| crystal | space group | case | theory | result |
|---|---|---|---|---|
| Ac3Nb2N5S2 | I4/mmm | - | r2SCAN | mn* parallel to the (001) plane 0.11 m_e |
| BaCu8Zn4 | I4/mmm | - | r2SCAN | unscreened free-carrier plasma energy ħω_p 5.45 eV; minimum principal-axis bare plasma energy ħω_p,min 5.28 eV; lowest volume plasmon energy Ep 11.04 eV; −ε1/ε2 at 633 nm 1.2; solar absorptance of an opaque sample 28 %; T_vis of a 10 nm film 33 % |
| NaOCN | R3m | - | r2SCAN | mean Bader effective charge QB of Na 0.89 e; mean Bader effective charge QB of C 1.97 e; mean Bader effective charge QB of O -1.33 e; mean Bader effective charge QB of N -1.54 e |
| TlSr2OsO6 | P1 | - | HSE06 | magnitude of the largest Os magnetic moment within atomic spheres 0.88 μB; magnitude of the largest O magnetic moment within atomic spheres 0.11 μB |
| LaMn4O(BO3)3 | Cm | - | r2SCAN+U | average Bader volume per La atom 17.8 Å3; average Bader volume per Mn atom 10.5 Å3; average Bader volume per B atom 1.6 Å3; average Bader volume per O atom 14.1 Å3 |
| Sc2Ag3Sn3 | Pmmm | - | r2SCAN | density of states at the Fermi level with spin-orbit coupling 0.34 per eV per atom |
| Nd2Zn5Sn | Cmcm | 119Sn Mössbauer resonance | r2SCAN | Sn Mössbauer isomer shift with respect to CaSnO3 or SnO2 1.76 mm/s; quadrupolar splitting for Sn 0.48 mm/s; main component Vzz of the EFG tensor at Sn -5.69 ×10²¹ V/m²; Sn-site field-gradient asymmetry parameter 0.34 |
| LiP5 | Pna21 | - | r2SCAN shifted to the HSE06 gap | a-axis refractive index at 589 nm 3.55; RI at 589 nm (along b) 3.43; refractive index n in the crystallographic c direction at λ = 589 nm 3.52 |
| LaMg4Pd | Pmma | - | r2SCAN | calculated energy band gap 0.0 eV |
| Ca8AlSn2 | Immm | - | r2SCAN | number of 3p electrons per aluminum atom in filled states 3.7; Al 3p-band center vs. EF (occupied states) -1.43 eV; number of 5s electrons per tin atom in filled states 1.7; Sn 5s-band center vs. EF (occupied states) -7.53 eV; number of 5p electrons per tin atom in filled states 4.4; Sn 5p-band center vs. EF (occupied states) -2.15 eV |
| Ba3Cu2Al9 | Immm | - | r2SCAN | mean Bader effective charge QB of Ba 1.09 e; mean Bader effective charge QB of Cu -1.59 e; mean Bader effective charge QB of Al -0.01 e |
| KBaCoH6 | F-43m | - | HSE06 | calculated energy band gap 4.3 eV |
| Zn3InGa3 | P63/mmc | - | r2SCAN | Drude plasma energy ħΩ_p 6.76 eV; rms band velocity at the Fermi level 9.71 ×10⁵ m/s; figure of merit ρ0λ 11.1 ×10⁻¹⁶ Ω m²; lowest plasma frequency ωp 6.09 eV; plasma frequency along the direction where it is highest 7.94 eV; resistivity–mean free path product along the best axis 8.55 ×10⁻¹⁶ Ω m² |
| Ca2AuZn4Ge3 | P-4m2 | - | r2SCAN | worst-axis resistivity scaling figure of merit ρ0 × λ 54.0 ×10⁻¹⁶ Ω m² |
| MgPd5Se | P4/mmm | - | r2SCAN | worst-axis resistivity scaling figure of merit ρ0 × λ 23.9 ×10⁻¹⁶ Ω m² |
| CsAg3F6 | P1 | - | HSE06 | calculated energy band gap 2.2 eV |
| K2TiS3 | C2/c | - | r2SCAN+rVV10 | electron band mass 1.20 m_e |
| Hf2Ir2BiSb | Pm | - | r2SCAN shifted to the HSE06 gap | RI at 589 nm (along b) 4.31; n (λ = 589 nm, E nearly ⊥ bc) 4.37; index of refraction at 589 nm for light polarized 7° from the c-axis 4.39 |
| MgSnF4 | C2 | - | r2SCAN+rVV10 | average Bader volume per Mg atom 4.5 Å3; average Bader volume per Sn atom 21.2 Å3; average Bader volume per F atom 14.1 Å3 |
| NaIn2GaF6 | Fm-3m | - | r2SCAN | distance between the nearest gallium and fluorine atoms 1.90 Å; distance between the nearest sodium and fluorine atoms 2.29 Å; distance between the nearest indium and fluorine atoms 2.97 Å |
| TlHgIrF6 | P-31c | - | HSE06 | calculated minimum direct band gap 2.54 eV; calculated energy gap including spin-orbit interaction 1.96 eV; calculated smallest direct gap including spin–orbit coupling (SOC) 2.14 eV |
| Hf3NbC2N2 | R-3m | - | r2SCAN | wavelength at the reflectance minimum 460 nm; R_min at the reflectivity dip 18 % |
| Pt6GaSn | P4/mmm | - | r2SCAN | main component Vzz of the EFG tensor at Ga -0.71 ×10²¹ V/m²; Ga-site field-gradient asymmetry parameter 0.00; Ga NQCC (absolute value) 2.94 MHz; highest NQR transition frequency for Ga 1.47 MHz; main component Vzz of the EFG tensor at Sn 2.04 ×10²¹ V/m²; Sn-site field-gradient asymmetry parameter 0.00 |
| CrIr4 | I4/m | - | r2SCAN | log-log slope of magnetic moment versus volume 1.95; bulk modulus 313 GPa |
| TaMnCo4 | F-43m | - | r2SCAN | unscreened free-carrier plasma energy ħω_p 3.68 eV; lowest volume plasmon energy Ep 9.67 eV; −ε1/ε2 at 633 nm 0.09; solar absorptance of an opaque sample 38 %; T_vis of a 10 nm film 19 %; avg. Im ε_inter for λ from 800 to 2500 nm 56 |
| Co2Ni3Rh | C2/m | - | r2SCAN with spin–orbit coupling | magnetic anisotropy energy density 0.50 MJ/m³; MAE 0.043 meV per magnetic atom; anisotropy field Ba 1.0 T; κ (magnetic hardness) 0.65; BH_max limit 297 kJ/m³; spin magnetization 1.22 T |
| Ni7Rh2Cu2 | P-1 | - | HSE06 | calculated energy band gap 0.0 eV |
| CaLaIr2Ga | Imm2 | - | r2SCAN | CIELAB lightness L* 73; a* value 3; CIE b* 4; chroma C* 5 |
| Sr3CdPtO6 | R-3c | - | GW (G0W0@r2SCAN) | calculated minimum direct band gap 4.18 eV; quasiparticle renormalization factor Z at the VBM 0.77; quasiparticle residue at the bottom of the conduction band 0.83; calculated energy gap including spin-orbit interaction 3.90 eV; calculated smallest direct gap including spin–orbit coupling (SOC) 3.96 eV |
| anti-Th3P4-type La4Bi3 | - | - | r2SCAN+rVV10 | net magnetic moment μ 0.4 μB per atom |
| C12H32Au2Cl8N2O6 | P-1 | - | HSE06 | calculated minimum direct band gap 2.67 eV; calculated energy gap including spin-orbit interaction 2.71 eV; calculated smallest direct gap including spin–orbit coupling (SOC) 2.73 eV |
| Sr4Pt2Ga3 | C2/m | - | r2SCAN | stiffness coefficient c11 54.6 GPa; stiffness coefficient c12 36.5 GPa; stiffness coefficient c13 25.0 GPa; stiffness coefficient c22 83.3 GPa; stiffness coefficient c23 30.4 GPa; stiffness coefficient c33 62.3 GPa |